First-principles data

r²SCAN+rVV10 predicts that Pd$_2$Se$_3$ (space group No. 166) has a formation energy per atom of -0.28 eV atom⁻¹.